1. the gas-phase dissociation InMe2(CH2tBu)⁺ → InMe2 + CH2tBu⁺ (rearranged): ωB97M-V//ωB97X-D3(BJ) (remark: not checked against measurements) dissociation energy at 0 K 1.44 eV
2. near-interfacial V_O in an amorphous La2O3/SiO2 bilayer, both layers amorphous, 1.8 Å into the amorphous La2O3 from interface 1, total charge 0, reaction: the O vacancy + H2 → 2 H on its cations: r²SCAN (remark: one path at one site in one model; a lower spin state wasn't relaxed; not checked against measurements) energy of the initial state relative to the neutral site alone and H2 in the gas 0.03 eV, energy of the transition state relative to the neutral site alone and H2 in the gas 0.24 eV
3. the gas-phase addition VOCl3 + SiH4 → V(SiH3)(OH)Cl3: r2SCAN-D4//ωB97X-D3(BJ) (remark: not checked against measurements; a species has a lower, rearranged form) reaction enthalpy at 298 K 103.8 kJ/mol
4. the Σ27 (552)[1-10] symmetric tilt grain boundary in bcc Fe: r²SCAN (remark: not checked against measurements; r2SCAN probably overstates its magnetism) work of separation 3.91 J/m²
5. originally adsorbate-free NiSi(010) (space group setting Pnma, shortest cell edge b) after an uptake of 14.2 Cl atoms/nm², removal of one surface atom as SiCl4(g), 1.13 nm² cell: r2SCAN+rVV10 (remark: not checked against measurements; a rebuilt layer, which a real surface needn't reach; an upper bound; the starting surface has a lower form) removal energy (at the easiest site found, with any ligands taken from the surface) 0.83 eV
6. low quartz (SiO2), defect pair of a P-for-Si substitution and the H interstitial (P_Si–H_i), charge +1, spin 1/2, about C1 symmetry, nucleus: H with 1 O at 0.96 Å, part of the defect, 3.22 Å from the atom with the most spin: HSE (remark: this charge is never the stable one) isotropic ¹H hyperfine coupling a -0.02 MHz, axial ¹H hyperfine coupling b (A∥ = a + 2b) 1.31 MHz, net spin on the atom (in its Voronoi cell) 0.001 electrons
7. a free-standing (112) film of 10 cation layers cut from tetragonal (P42/nmc) HfO2, indexed on a 3.6 × 3.6 × 5.2 Å cell, bare: r2SCAN+rVV10 (remark: not checked against measurements; the film left that phase as it relaxed, and what it became depends on the search) spacing between cation layers 1 and 2 (counted from the surface, mean of both faces) 1.304 Å, spacing between cation layers 2 and 3 (counted from the surface, mean of both faces) 2.201 Å, spacing between cation layers 3 and 4 (counted from the surface, mean of both faces) 1.500 Å, spacing between cation layers 4 and 5 (counted from the surface, mean of both faces) 2.086 Å, spacing between cation layers 5 and 6 (counted from the surface, mean of both faces) 1.544 Å
8. clean (0001) facet of Ru, reaction [C3H9OSi]* + Hf(NMe2)4 → NMe2* + [C3H9OSi]Hf(NMe2)3* (Hf(NMe2)4 = tetrakis(dimethylamido)hafnium) at a full inhibitor layer of methoxytrimethylsilane (bound by SiMe3(OMe) → SiC4H11O* + ½ H2; 2.5 per nm²), 1.57 nm² cell: r2SCAN+rVV10 (remark: not checked against measurements; from a constrained structure, not a true saddle) transition-state energy (relative to the separated reactants) 0.45 eV, activation barrier (from the adsorbed state) 1.19 eV
9. reaction Rh(hfac)(CO)2* + O* → Rh(hfac)(CO)* + CO2* on Rh(111), hfac: hexafluoroacetylacetonate: harmonic transition-state theory on RPBE//rev-vdW-DF2 (remark: the saddle is only one stage's, and another may be higher; DFT didn't follow the whole path) log10 of the forward rate constant in s⁻¹ (200 °C, per site at unit coverages) -2.2, log10 of the forward rate constant in s⁻¹ (300 °C, per site at unit coverages) 0.4, log10 of the forward rate constant in s⁻¹ (400 °C, per site at unit coverages) 2.3, log10 of the backward rate constant in s⁻¹ (300 °C, per site at unit coverages) 0.1
10. InGaZnO4 [P2/m, no. 10], Rh-for-Ga substitution (Rh_Ga), Ga and Zn ordered in rows, charge +1, spin 1/2, about Cs symmetry, nucleus: Ga with 4 O at 1.88 to 1.91 Å, 3.15 Å from the atom with the most spin: HSE (remark: the sign means little, as η is near 1) quadrupole coupling eQVzz/h of ⁶⁹Ga 8.08 MHz, field-gradient asymmetry η 0.94
11. isolated system of one neutral bromine atom and one neutral technetium atom, lowest electronic state found, spin-unrestricted: scalar-relativistic r2SCAN net number of unpaired spins (0.7 Å apart) 2, net number of unpaired spins (0.8 Å apart) 2, net number of unpaired spins (0.9 Å apart) 2, net number of unpaired spins (1 Å apart) 2, net number of unpaired spins (1.1 Å apart) 2, net number of unpaired spins (1.2 Å apart) 0.00
12. Si DB with Si_2O backbonding near the interface of HfO2/SiO2/Si(001), 0.6 Å into the Si from interface 1, the upper (001) face of Si against SiO2, total charge 0, reaction: Si-H → H in one of that atom's back bonds: r2SCAN + transition-state theory with a kT/h prefactor (remark: one path at one site in one model; the same calculation in HSE06 missed its lab check) log10 of the zero-point-corrected forward rate per second (at 125 °C) -13.5, log10 of the zero-point-corrected forward rate per second (at 400 °C) -2.5
13. NbSi2 [P6222, no. 180], substrate-free layer, 0.37 nm thick, parallel to the (10-10) plane, 5 atomic layers, both faces Si-terminated and cut 0.66 Å above the next Si layer, 300 K, current along [0001]: RPBE on rescaled r2SCAN geometries (remark: not checked against measurements; very sensitive to the Fermi level) ballistic conductance per width 1.55 G₀/nm, ballistic conductance per cross-sectional area 0.323 ×10¹⁵ S/m², ratio to the bulk's ballistic conductance per area 0.949, ratio to the bulk's conductivity (at the same constant relaxation time) 0.755
14. free-standing ZrO2 slab (parent phase: polar orthorhombic Pca21, orientation: (010), cation layers: 8), polar axis c, bare: r2SCAN+rVV10 (remark: not checked against measurements) mean bond length in cation layer 1 (counted from the surface, mean of both faces) 2.088 Å, mean bond length in cation layer 2 (counted from the surface, mean of both faces) 2.146 Å, mean bond length in cation layer 3 (counted from the surface, mean of both faces) 2.153 Å, mean bond length in cation layer 4 (counted from the surface, mean of both faces) 2.148 Å
15. 2H-MoS2 [P63/mmc, no. 194], Al-for-Mo substitution (Al_Mo): DD-RSH-CAM distance from the Al atom to its nearest neighbour, S (charge 0) 2.39 Å, displacement of the Al atom from the lattice site (charge 0) 0.02 Å, distance from the Al atom to its nearest neighbour, S (charge -2) 2.37 Å, displacement of the Al atom from the lattice site (charge -2) 0.02 Å
16. bare Si(001)-2×1 surface, neutral In atom on Si's site, 2.36 nm² cell: rev-vdW-DF2//r2SCAN+rVV10 (remark: r2SCAN+rVV10 missed its lab check; may include the trapping of the dopant's carrier) segregation energy from the ninth atomic layer to the top atomic layer (negative if favourable) -1.55 eV, segregation energy from the ninth atomic layer to the second atomic layer (negative if favourable) -0.90 eV, segregation energy from the ninth atomic layer to the third atomic layer (between the dimer rows) (negative if favourable) -0.50 eV, segregation energy from the ninth atomic layer to the third atomic layer (under a dimer row) (negative if favourable) -0.87 eV, segregation energy from the ninth atomic layer to the fourth atomic layer (between the dimer rows) (negative if favourable) -0.32 eV, segregation energy from the ninth atomic layer to the sixth atomic layer (negative if favourable) -0.08 eV
17. Ta_4 cluster on the clean W-terminated WC(0001) surface, lowest form found, unreacted with the surface: GGA-PBEsol (remark: the same calculation in r2SCAN+rVV10 missed its lab check) binding energy per atom against isolated adatoms (positive if bound) 0.80 eV, energy to detach one atom as an isolated adatom 1.15 eV, energy per atom relative to the bulk metal 0.98 eV, binding energy per atom against free atoms (positive if bound) 7.96 eV, energy to split into adsorbed clusters of 2 and 2 atoms 1.68 eV
18. heavily doped Ge (Fd-3m) with P substituting for 0.781% of the host atoms (3.4×10²⁰ cm⁻³), periodic array of neutral dopants, at the undoped r2SCAN lattice, conduction band edge taken at L: r²SCAN (remark: not checked against measurements) change from spin-orbit coupling in the Fermi level's depth in the band (undoped host with as many electrons in rigid bands) 0.000 eV
19. In-Zn-O in the amorphous phase (In:Zn at. ratio 1:2), O atom (bonded to 1 In and 3 Zn; 3.47 Å from the defect) at interstitial H (charge -1; as a hydroxyl; nearest metals Zn at 2.3 Å, Zn at 2.4 Å, Zn at 2.5 Å, In at 2.8 Å and Zn at 3.0 Å): HSE06 on r2SCAN geometries (remark: such values missed their lab check; a learned potential made the glass; metals trap two of the electrons, and in HSE06 such forms are almost never as stable as charge +1) quadrupole coupling C_Q of ¹⁷O 2.23 MHz
20. gaseous Zr(NEt2)4, name: tetrakis(diethylamido)zirconium: ωB97X-D3(BJ) shortest Zr-N distance (center to ligand) 2.051 Å, longest Zr-N distance (center to ligand) 2.064 Å, smallest N-Zr-N angle 106 degrees, largest N-Zr-N angle 116 degrees
21. the gas-phase reaction Mo(CO)5(NCMe) → Mo(CO)5 + MeCN, NCMe: acetonitrile: a collision-limit estimate on CCSD(T)//PBE0-D3(BJ) (remark: not checked against measurements) log10 of an upper bound on the high-pressure rate constant in s⁻¹ (200 °C) 4.2, log10 of an upper bound on the high-pressure rate constant in s⁻¹ (300 °C) 6.7, log10 of an upper bound on the high-pressure rate constant in s⁻¹ (400 °C) 8.4
22. MgO [Fm-3m], recoiling Mg atom, bonded to 6 O, 184-atom cell at 0 K, kicked about 3° off [100], 3° from pointing at a bonded neighbour, on a line that passes 0.1 Å from the O atom 2.1 Å ahead, one trajectory after a recoil of 117 eV: r2SCAN molecular dynamics distance of the struck atom from its site (at 384.12 fs) 4.08 Å
23. gaseous SiI3⁻, singlet, anion of: triiodosilyl radical: ωB97X-D3(BJ) Si-I distance (center to ligand) 2.563 Å, I-Si-I angle 98 degrees
24. elementary step MoO2(CH3)I* + * → MoO2I* + CH3* on Mo(110): harmonic transition-state theory on optB88-vdW//rev-vdW-DF2 (remark: the same calculation in rev-vdW-DF2 missed its lab check on barriers; a bond is so stretched that an adsorbate may be little more than its pieces; the barrier may be too low, as DFT didn't follow the whole path) log10 of the backward rate constant in s⁻¹ (300 °C, per site at unit coverages) 5.1
25. gas-phase ion-pair formation e⁻ + BCl2(OEt) → BCl2⁻ + OEt⁺ (rearranged) + e⁻: ωB97M-V//ωB97X-D3(BJ) (remark: not checked against measurements) thermochemical threshold energy at 0 K 10.70 eV
26. β-Si3N4(0001) with NH2 and NH coverages of 6.0 and 6.0 nm⁻², loss peak (mostly the antisymmetric N-H stretch of hydrogen-bonded NH2 bonded to Si) in the infrared difference spectrum (after less before, reacting groups only, field normal to the surface, 20 cm-1 line width) of the step N-MoCl4* + NH3 → N-MoCl3(NH2)* + HCl (earlier: MoCl5 binds at N-H and loses Cl as HCl; one surface proton had also moved), 1.5 nm² cell: r2SCAN+rVV10 (remark: such values missed their lab check in r2SCAN+rVV10; the product may have lower forms) harmonic wavenumber 3556 cm-1
27. chlorine interstitial defect in amorphous In-Ga-Zn oxide of metal composition In:Ga:Zn = 5:1:6, at a site where it rests at charge -1 as a chloride ion, with Cl bonded to Zn at 2.32 Å, In at 2.52 Å, Zn at 2.60 Å, Zn at 2.79 Å, Fermi level at the conduction band minimum, against ½Cl2: HSE (remark: a learned potential made the glass; not checked against measurements; one site in one model) formation energy (charge -1) -0.59 eV
28. GaN(0001) with 75% of the surface Ga atoms bearing OH and 25% bearing H2O, butanethiol adsorbed, 1.05 nm² cell, gas at 10 Pa: transition-state theory on ωB97M-V//r2SCAN+rVV10 (remark: not checked against measurements; the polar slab has an unscreened field; the slab has a lower form) log10 of the equilibrium fractional coverage by the intact molecule, ignoring reactions (250 °C) -8.2
29. gaseous Sn(hmds), name: (bis(trimethylsilyl)amido)tin: PBE0-D3(BJ)//ωB97X-D3(BJ) (remark: not checked against measurements) vertical ionization energy 6.07 eV, adiabatic ionization energy 5.70 eV, vertical electron affinity 0.83 eV, adiabatic electron affinity 1.13 eV, anion vertical detachment energy 1.31 eV
30. Ta [Im-3m, no. 229], substrate-free layer, 2.34 nm thick, parallel to the (110) plane, 10 atomic layers, 300 K, current along [1-1-1]: r²SCAN (remark: not checked against measurements) ballistic conductance per width 41.9 G₀/nm, ballistic conductance per cross-sectional area 1.39 ×10¹⁵ S/m², ratio to the bulk's ballistic conductance per area 0.814, ratio to the bulk's conductivity (at the same constant relaxation time) 0.659
31. O-site F in amorphous Ga-Zn mixed oxide ([Ga]:[Zn] = 1:1), at an O site originally bonded to Ga at 1.79 Å, Zn at 1.90 Å, Zn at 1.95 Å: DD-PBE0 (remark: a learned potential made the glass; not checked against measurements; one site in one model; includes a lasting rearrangement of the glass) transition level below conduction band (+1/-1) 0.17 eV
32. Ga-Zn-O in the amorphous phase (Ga:Zn at. ratio 2:1), Ga atom (neighbours O at 1.81, 1.87 and 1.93 Å; nearest metal Zn at 3.01 Å; 1.92 Å from the defect) with the most spin in its sphere at an O vacancy (charge +1; the missing O was bonded to 2 Ga and 1 Zn; nearest metals Zn at 1.9 Å, Ga at 1.9 Å, Ga at 2.5 Å, Ga at 3.1 Å and Ga at 3.2 Å): LAK on r2SCAN geometries (remark: not checked against measurements; a learned potential made the glass; the isotropic part lacks core polarization; this form is never the stable one in HSE06) isotropic ⁶⁹Ga hyperfine coupling 1807 MHz, principal ⁶⁹Ga hyperfine value (smallest in size) 1740 MHz, principal ⁶⁹Ga hyperfine value (middle in size) 1743 MHz, principal ⁶⁹Ga hyperfine value (largest in size) 1937 MHz